Dy3CuSnS7 (P63): calculated and measured properties

Density. Calculations give 5.82 g/cm³ with r2SCAN meta-GGA. In the lab it is 5.9 g/cm³ (hexagonal, X-ray density).